DFT results

crystal  space group  functional  volume [Å³ per atom]
Sn2PbTe3  Immm, orthorhombic  PET-OMAD-S (machine-learned potential)  31.8
Ga3AlP2Sb2  P3m1  r²SCAN+SOC  24.4
GaAl2P3  I-4m2  GFN1-xTB (tight binding)  21.8
LuLaO3  P63/mmc, hexagonal  r²SCAN  16.1